First-principles data

Q: What does hybrid DFT (HSE06) give for gadolinium incorporated on the antimony sublattice in orthorhombic Sb2Se3 (Pnma) (substitutional on Wyckoff letter c (multiplicity 4), selenium coordination number 6, mean neighbour distance 2.95 Å) (remark: the carriers may be the host's own; a charge may not be stable; 4f levels left out)?
A: The ε(0/−2) − E_v is 1.38 eV and the E_c − ε(0/−2) is 0.06 eV.

Task: estimate the hybrid DFT (HSE06) result for Ca on Hf's site next to interstitial Li in monoclinic HfO2 (P21/c) (charge 0, spin 1/2, about C1 symmetry, nucleus: Hf with 7 O at 2.05 to 2.24 Å, 2.12 Å from the atom with the most spin) (remark: this charge is never the stable one).
Answer: spin density integrated over the atom's Voronoi cell -0.006 electrons, local p-channel spin population (PAW-sphere projection) -0.001 electrons and integrated d spin density inside the atomic PAW sphere -0.006 electrons

Q: What does hybrid DFT (HSE06) give for hydrogen at an interstitial site in cubic ordered Ga0.25Al0.75P (P-43m) (alloy with an ordered atomic arrangement) (remark: a lower state may be missing)?
A: The most positive stable charge is 1 e and the minimum stable charge q_min is -1 e.

Q: What does RPBE give for a single Zn atom adsorbed on Cu(100) (remark: the same calculation in r2SCAN+rVV10 missed its lab check on metal adatoms)?
A: The E_ads (vs. isolated atom, negative = bound) is -0.841 eV.

Q: What does r²SCAN+rVV10 give for the band of the O-H stretch of weakly hydrogen-bonded OH bonded to Si (the higher in wavenumber of 2 such; 2 modes per cell) at the reacting site before the step O-H* + Ru(EtCp)(dmpd) → O-Ru(dmpd)* + EtCpH (dmpd = 2,4-dimethylpentadienyl) on α-cristobalite SiO2(101) surface with 4.9 single silanol groups per nm² (1.6 nm² surface cell) (remark: not checked against measurements)?
A: The IR intensity per cell from the dynamic dipole normal to the surface is 8.9 km/mol.

Task: estimate the HSE06-D3(BJ)//r²SCAN+rVV10 result for the reaction H(g) + Cl* → HCl(g) (abstraction by a radical) at a surface Sn atom next to Ge on chlorine-terminated Ge(001)-2×1 surface (2.56 nm² supercell) (remark: r2SCAN+rVV10 missed its lab check on barriers).
Answer: barrier height referenced to the adsorbed state 0.10 eV, energy of the transition state above the separated reactants 0.08 eV, barrier for the back reaction out of an intermediate 1.45 eV and overall kinetic barrier for reaction and desorption (largest cumulative climb between any state and a later one) 0.30 eV

Task: estimate the optB88-vdW on rev-vdW-DF2 geometries result for an ordered monolayer of the thiol C11H24OS (R-SH → RS* + ½ H2, R = 11-hydroxyundecyl) on bare Al(111) surface (molecular coverage 4.84 nm⁻², 1 per periodic cell) (remark: this kind of calculation missed its lab check; such changes were mostly too negative; noisy by about 0.05 eV; a thicker slab binds a little more weakly).
Answer: overlayer-induced change in work function ΔW -0.64 eV

Task: estimate the HSE06 on r²SCAN geometries result for an O atom (bonded to 2 In and 1 Zn; 3.63 Å from the defect) at an O vacancy holding one H (charge +1; as H on metal; the missing O was bonded to 4 In; nearest metals In at 2.0 Å, In at 2.4 Å, In at 2.5 Å, In at 2.7 Å and Zn at 3.1 Å) in amorphous In-Zn oxide (In:Zn = 5:1) (remark: such values missed their lab check; a learned potential made the glass).
Answer: nuclear quadrupole coupling constant C_Q of ¹⁷O 5.38 MHz

Task: estimate the r²SCAN+rVV10//rev-vdW-DF2 result for AlH3Cl adsorbed on Al-terminated Ni2Al3(10-11) (remark: the same calculation in rev-vdW-DF2 missed its lab check).
Answer: formation energy, ΔE_form, using solid Al, HCl gas and H2 gas as references -3.19 eV

Q: What does CCSD(T)//ωB97X-D3(BJ) give for gaseous MoCl3(NCMe) (name: (acetonitrile)trichloromolybdenum) (remark: not checked against measurements; the ion may have a lower form)?
A: The adiabatic electron affinity (anion optimises to a rearranged structure) is 2.61 eV.

Task: estimate the HSE06 on r²SCAN geometries result for a Zn atom (bonded to 3 O; to 4 O without the defect; 1.84 Å from the defect) at an O vacancy (charge 0; the missing O was bonded to 1 Ga and 3 Zn; nearest metals Zn at 1.4 Å, Zn at 1.8 Å, Zn at 1.8 Å, Ga at 3.2 Å and Zn at 3.2 Å) in amorphous Ga-Zn oxide (Ga:Zn = 1:2) (remark: such values missed their lab check; a learned potential made the glass; includes a lasting rearrangement of the glass).
Answer: electric quadrupole interaction constant C_Q(⁶⁷Zn) -16.0 MHz

Q: What does HSE06 on r²SCAN geometries give for an O atom (bonded to 2 In, 1 Ga and 1 Zn at 1.88 to 2.31 Å) in amorphous In-Ga-Zn oxide (In:Ga:Zn = 2:3:1) (defect-free, quenched sample 8) (remark: such values missed their lab check; a learned potential made the glass)?
A: The nuclear quadrupole coupling constant C_Q of ¹⁷O is 5.73 MHz.

Task: estimate the DFT (r2SCAN) result for the yttrium–silicon complex (Y(Zr)–Si(Zr)) in monoclinic ZrO2 (charge -1, C1 symmetry, local vibrational mode: the 3rd highest of 3, mainly a stretch of O-Si) (remark: may lie within the host's longitudinal optical band).
Answer: squared amplitude of the normalised mass-weighted eigenvector on one O atom at a distance of 1.66 Å from the defect Si 0.61, fraction of the mode's kinetic energy localized on the defect's Si atom 0.21, squared amplitude of the normalised mass-weighted eigenvector on one O atom at a distance of 1.69 Å from the defect Si 0.07 and squared amplitude of the normalised mass-weighted eigenvector on one O atom at a distance of 1.64 Å from the defect Si 0.06

Task: estimate the HSE06 ΔSCF on r²SCAN+rVV10 geometries result for a surface Ti atom (bonded to 6 O; 1.6 Å below the adsorbate-free surface's top heavy atom) beside reacted MeSO3H (split into CH3O3S (on Ti) and H (on O)) on OH-terminated anatase TiO2(001) (4.7 terminal OH nm⁻²) (surface coverage 0.78 nm⁻²) (remark: its lab check passed, but had no case like this; the real surface's full reconstruction is left out; its calibration, in a metal, may not carry over; other products may be lower; less sure for a transition metal in a compound).
Answer: E_B(Ti 2p3/2) (adsorbate-free surface E_vac = 0, calibrated to one experimental line) 463.60 eV

Q: What does HISS give for an As vacancy with added H near the interface of pseudomorphic In0.5Ga0.5As on InP(001) (0.8 Å into the In0.5Ga0.5As from interface 1) (remark: one site in one model; a metastable level in HSE06; its depth differs with its charge; the same calculation in HSE06 missed its lab check)?
A: The energy of the +2/+1 transition level relative to the valence-band edge of In0.5Ga0.5As is 0.64 eV.

Task: estimate the LAK on r²SCAN geometries result for an H atom (neighbours Zn at 1.63 Å (which has 3 O), Zn at 1.85 Å (3 O); nearest O at 2.93 and 3.01 Å) at an O vacancy holding one H (charge +1; as H on metal; the missing O was bonded to 4 Zn; nearest metals Zn at 1.8 Å, Zn at 1.9 Å, Zn at 2.6 Å, Zn at 2.7 Å and Zn at 3.1 Å) in non-crystalline Ga-Zn oxide of metal composition Ga:Zn = 1:5 (remark: such values missed their lab check, which had only other elements; a learned potential made the glass).
Answer: ²H QCC (C_Q) 0.059 MHz and EFG tensor asymmetry 0.29

Q: What does PBEsol ΔSCF on HSE06 geometries give for an O atom (bonded to 3 Hf at 2.10 to 2.19 Å; 2.4 Å from the defect's centre; 2.0 Å into the amorphous HfO2 from the interface) at an O vacancy (charge +2; 3.3 Å into the amorphous HfO2 from the interface) in a stack of a-HfO2-coated a-InGaZnO4 (remark: atoms' shifts narrowly missed their lab check; one small model of the interface)?
A: The change in the same atom's O 1s binding energy on introducing the defect is 0.50 eV, the initial-state part of the defect-induced O 1s BE shift (same atom, with vs. without the defect) is 0.53 eV and the core-hole screening contribution to the O 1s shift with respect to the same atom in the absence of the defect is -0.03 eV.

Q: What does rev-vdW-DF2 give for the reaction Ru(EtCp)2* → Ru(cyclo[C(CH2CH3)CCHCHCH])(EtCp)* + H* on Ru(10-15) precovered with 5.9 O per nm² (supercell area of 1.69 nm²) (remark: the layer rearranges into a higher form than its reference, and a lower one may exist; the search may have missed a lower arrangement of the layer)?
A: The C-H separation at the saddle point for the dissociating bond is 1.61 Å, the modulus of the imaginary harmonic frequency of the transition structure on a rigid slab is 849 1/cm, the net QTAIM charge on the adsorbate in the transition state is 0.15 e and the ΔZPE‡ (forward) is -0.11 eV.

Task: estimate the RPBE//rev-vdW-DF2 result for the elementary step CHCHCHCHCCH* → CHCCHCHCHC* + H* at the N/Ti-terminated (100) surface of TiN (remark: not checked against measurements).
Answer: reaction energy for separately adsorbed reactants and products 0.92 eV

Task: estimate the rev-vdW-DF2 result for adsorbed H2 on Mo(321) with preadsorbed (CH3)3CN at 3.0 per nm² (supercell area of 1.67 nm²) (remark: this method missed its lab check on clean surfaces; the layer rearranges into a higher form than its reference, and a lower one may exist; an adsorbed state may be short-lived; it may split as it lands; the layer has a lower arrangement that the search missed; the search may have missed a lower arrangement of the layer; the clean surface's cell may differ in width).
Answer: change in adsorption energy relative to the clean surface (positive = weaker binding) 0.25 eV

Q: What does DFT (r2SCAN) give for manganese incorporated on the indium sublattice in InAs (indium arsenide) (q = -1, 5 unpaired spins)?
A: The Mn–As interatomic distance (4 closest As neighbours) is 2.54 Å.

Q: What does r²SCAN with a full core hole give for an O atom (neighbours Zn at 1.97 Å (which has 5 O), Ga at 1.97 Å (4 O), In at 2.19 Å (3 O), In at 2.22 Å (6 O); 3.6 Å from the defect) at an O vacancy (charge 0; the missing O was bonded to 3 In; nearest metals In at 1.5 Å, In at 2.3 Å, In at 2.8 Å, In at 3.8 Å and In at 3.9 Å) in a-In–Ga–Zn–O with cation ratio In:Ga:Zn = 4:1:1 (spectral broadening 1 eV, measured ZnO peak used as the energy calibration standard) (remark: not checked against measurements; a learned potential made the glass; includes a lasting rearrangement of the glass)?
A: The O K-edge XAS peak cross-section (1st of 3 peaks) is 1.00 Mb, the cross section at the 2nd of 3 maxima in the O K-edge NEXAFS is 0.94 Mb and the absolute height of the 3rd of 3 oxygen K-edge absorption peaks is 0.47 Mb.

Task: estimate the HSE06 on r²SCAN geometries result for an O atom (bonded to 3 Ga; 3.88 Å from the defect) at interstitial H (charge +1; as a hydroxyl; nearest metals Zn at 2.4 Å, Ga at 2.5 Å, Ga at 2.8 Å, Ga at 2.8 Å and Ga at 2.9 Å) in non-crystalline Ga-Zn oxide of metal composition Ga:Zn = 2:1 (remark: such values missed their lab check; a learned potential made the glass; includes a lasting rearrangement of the glass).
Answer: nuclear quadrupole coupling constant C_Q of ¹⁷O 4.53 MHz

Q: What does rev-vdW-DF2//r²SCAN+rVV10 give for the reaction Cd* + 2 F* + 2 CH3OH(g) → Cd vacancy + Cd(OCH3)2(g) + 2 HF(g) at a top Cd atom (originally bonded to 7 F) on CdF2(111) (1.50 nm² cell) (remark: r2SCAN+rVV10 missed its lab check on which materials etch)?
A: The ΔE_overall per atom removed is 4.53 eV.